{"compound": "magnesium nickel palladium oxide Mg3Ni3PdO8", "space_group": "R-3m", "method": "r2SCAN+U", "bandgap pressure coefficient αP [meV/GPa]": -9.2, "calculated bandgap volume deformation potential αV [eV]": 1.50, "calculated direct-gap volume deformation potential aV [eV]": 1.08, "slope of ln(magnetic moment) vs. ln(volume)": -0.02, "bulk modulus B [GPa]": 162}
{"compound": "lanthanum tantalum germanide La2Ta3Ge4", "space_group": "P21/c", "method": "r2SCAN", "atomic volume [A^3/atom]": 20.1}
{"compound": "MnVAsO6", "space_group": "P-31c", "method": "r2SCAN+U", "E_hull [meV atom⁻¹]": 67, "volumetric mass density [g/cm^3]": 4.87}
{"compound": "tantalum niobium nickel phosphide TaNbNiP", "space_group": "P21/m", "method": "r2SCAN", "abs(CQ) for Nb [MHz]": 32.9, "max. NQR freq. (Nb) [MHz]": 5.38, "EFG Vzz (Ni) [×10²¹ V/m²]": -1.82, "Ni quadrupolar asymmetry parameter ηQ": 0.58, "abs(CQ) for Ni [MHz]": 7.12, "max. NQR freq. (Ni) [MHz]": 3.75}